First-principles data

rhombohedral Ag2PdBa (11-20) surface [R-3m], 9.3 Å film; HLE17; work function 3.57 eV